- YSc3O8 [Cm], under biaxial strain of -0.8% in the (010) plane: PBEsol energy relative to the unstrained cell 1.102 meV/atom, mean in-plane stress, positive in tension -1.994 GPa
- Ag2CdGeSe3Te [Cm], under biaxial strain of +0.8% in the (010) plane: vdW-DF2 energy relative to the unstrained cell 0.703 meV/atom, mean in-plane stress, positive in tension 0.446 GPa
- hexagonal La2O3 [P-3m1], ε_[11-20] = +3%, uniaxial: MS1 energy relative to the unstrained cell 2.733 meV/atom, uniaxial stress, positive in tension 1.892 GPa
- La2NbAsO8 [I-4m2], under biaxial strain of +2% in the (100) plane, other dimensions fixed: MACE-MPA-0 (machine-learned potential) energy relative to the unstrained cell 10.85 meV/atom, mean in-plane stress, positive in tension 5.027 GPa
- α-PbO2 [Pbcn], ε_[100] = -0.5%, uniaxial: LDA energy relative to the unstrained cell 0.080 meV/atom, uniaxial stress, positive in tension -0.420 GPa
- In2AlGaP2Sb2 [Cm], under biaxial strain of -2.4% in the (010) plane: r²SCAN energy relative to the unstrained cell 12.72 meV/atom, mean in-plane stress, positive in tension -3.176 GPa
- L12-ordered Au3Cu, +2.4% [110]/[001] shear strain: r²SCAN energy relative to the unstrained cell 0.777 meV/atom, shear stress 0.738 GPa
- Li5PS [P4/mmm], -0.8% uniaxial strain along [001]: PBEsol energy relative to the unstrained cell 0.167 meV/atom, uniaxial stress, positive in tension -0.482 GPa
- Pb4SnS3Se2 [Imm2], -1% biaxial strain in the (100) plane: r²SCAN energy relative to the unstrained cell 1.781 meV/atom, mean in-plane stress, positive in tension -1.064 GPa
- YRu2GeSi [I4mm], +3% biaxial strain in the (001) plane, other dimensions held: optB86b-vdW energy relative to the unstrained cell 32.11 meV/atom, mean in-plane stress, positive in tension 9.537 GPa
- Ga3AlP2Sb2 [P3m1], ε_[11-20] = -2%, uniaxial: HSE06 energy relative to the unstrained cell 3.322 meV/atom, uniaxial stress, positive in tension -2.216 GPa
- rhombohedral KNbO3, under biaxial strain of +2.4% in the (11-20) plane: PBEsol energy relative to the unstrained cell 10.11 meV/atom, mean in-plane stress, positive in tension 5.250 GPa
- SrPbHf2O6 [Imm2], ε_[001] = +2%, uniaxial: PBEsol energy relative to the unstrained cell 3.779 meV/atom, uniaxial stress, positive in tension 4.420 GPa
- LN-type ZnTiO3, ε_[1-100] = -0.8%, uniaxial: rigid-ion Morse (force field) energy relative to the unstrained cell 0.584 meV/atom, uniaxial stress, positive in tension -2.324 GPa
- LiCaRuGa3 [R3m], under biaxial strain of +1.5% in the (0001) plane, other dimensions fixed: PET-OMAD-S (machine-learned potential) energy relative to the unstrained cell 3.922 meV/atom, mean in-plane stress, positive in tension 2.374 GPa
- laitakarite (Bi4Se3) [R-3m], under biaxial strain of +3% in the (0001) plane: r2SCAN+D3(BJ) energy relative to the unstrained cell 11.97 meV/atom, mean in-plane stress, positive in tension 2.066 GPa
- L12 Pd3Sn [Pm-3m], +2.4% biaxial strain in the (001) plane: PET-OMat-S (machine-learned potential) energy relative to the unstrained cell 9.148 meV/atom, mean in-plane stress, positive in tension 3.450 GPa
- α-CaF2, ε_[110] = -1%, uniaxial: r2SCAN+D4 energy relative to the unstrained cell 0.442 meV/atom, uniaxial stress, positive in tension -1.061 GPa
- CsInBr3 [Imm2], under biaxial strain of -3% in the (001) plane: r²SCAN energy relative to the unstrained cell 5.680 meV/atom, mean in-plane stress, positive in tension -0.734 GPa
- T′-La2CuO4 [I4/mmm], -1.5% biaxial strain in the (100) plane: CHGNet 0.3.0 (machine-learned potential) energy relative to the unstrained cell 2.833 meV/atom, mean in-plane stress, positive in tension -2.080 GPa
- Cs2SrCdCl6 [Fm-3m], +0.8% biaxial strain in the (110) plane: PET-OMAD-S (machine-learned potential) energy relative to the unstrained cell 0.523 meV/atom, mean in-plane stress, positive in tension 0.331 GPa
- Zr3S2Se4 [P-3m1], -2% biaxial strain in the (0001) plane: LDA energy relative to the unstrained cell 7.275 meV/atom, mean in-plane stress, positive in tension -2.489 GPa
- ceria (CeO2), ε_[001] = -0.75%, uniaxial: r²SCAN energy relative to the unstrained cell 0.899 meV/atom, uniaxial stress, positive in tension -2.367 GPa
- CdHgSTe [Pmm2], under biaxial strain of -0.8% in the (001) plane: GAM energy relative to the unstrained cell 0.692 meV/atom, mean in-plane stress, positive in tension -0.321 GPa
- CdSiP2 [I-42d], +1% uniaxial strain along [100]: LDA energy relative to the unstrained cell 0.491 meV/atom, uniaxial stress, positive in tension 0.820 GPa
- Al2WO6 [P-31m], -1.2% biaxial strain in the (0001) plane: r²SCAN energy relative to the unstrained cell 4.309 meV/atom, mean in-plane stress, positive in tension -6.274 GPa
- InSiTe3 [P-31m], +1.6% biaxial strain in the (0001) plane: r2SCAN+D3(BJ) energy relative to the unstrained cell 4.989 meV/atom, mean in-plane stress, positive in tension 1.544 GPa
- Cd2SeTe [P-4m2], ε_[001] = -0.75%, uniaxial: Stillinger-Weber (force field) energy relative to the unstrained cell 0.261 meV/atom, uniaxial stress, positive in tension -0.374 GPa
- HfZrS4 [C2/m], ε_[010] = -3%, uniaxial: r2SCAN+D3(BJ) energy relative to the unstrained cell 9.682 meV/atom, uniaxial stress, positive in tension -4.516 GPa
- Rb2TlI3 [Immm], under biaxial strain of +1.5% in the (001) plane, other dimensions fixed: LDA energy relative to the unstrained cell 2.225 meV/atom, mean in-plane stress, positive in tension 0.533 GPa
- CO2 [C2], under biaxial strain of -2% in the (001) plane: optB88-vdW energy relative to the unstrained cell 6.531 meV/atom, mean in-plane stress, positive in tension -5.691 GPa
- Cs3TlF4 [R3m], under biaxial strain of -1% in the (0001) plane: PBEsol energy relative to the unstrained cell 0.515 meV/atom, mean in-plane stress, positive in tension -0.323 GPa